Tl2PdSe2 in Pbam, r2SCAN structure, axes c < a < b
functional: r2SCAN with spin–orbit coupling
remark: without dispersion, so weakly bound layers or chains may lie too far apart; its Fermi surface is small, so slight doping could change this greatly; it has a gap, or nearly one, in some functional, so may be no metal
average carrier speed at the Fermi level: 2.72 ×10⁵ m/s

B19 CdAu in No. 51, at the r2SCAN equilibrium geometry, lattice constants ordered b < a < c
functional: LAK
average carrier speed at the Fermi level: 15.3 ×10⁵ m/s